Crystal & Space group & Case & Theory & Result \\
\hline
WMoSe3Te & - & free-standing 2D crystal, +1.5% in-plane uniaxial strain perpendicular to the shortest lattice vector & RPBE & directionally averaged hole effective mass (harmonic mean) 0.545 m₀ \\
ordered Sc0.5In0.5N & P4/mmm, No. 123 & uniaxial strain ε = +2% along [001] & r2SCAN meta-GGA & volume 12.2 Å3/atom \\